RPBE//rev-vdW-DF2 run on reaction RuCp2(g) + 25 O3(g) → Ru(s) + 10 CO2(g) + 25 O2(g) + 5 H2O(g) (remark: this method missed its lab check, putting depositions too far uphill) finished: electronic contribution to the reaction energy = -88.83 eV, reaction free energy at 200 °C with each gas at 1 bar = -98.08 eV, reaction free energy at 300 °C with each gas at 1 bar = -100.12 eV, reaction free energy at 400 °C with each gas at 1 bar = -102.10 eV